{"compound": "hexagonal Ni5Cu", "space_group": "#187", "method": "PBEsol+DMFT", "largest lasting moment of a d shell in the paramagnet [μB]": 0.337, "largest instantaneous moment of a d shell [μB]": 1.041, "mass enhancement of the quasiparticles": 2.315}